Calculated properties

SrCa4Mg [P4/mmm] / r²SCAN / volume 41.4 Å³/atom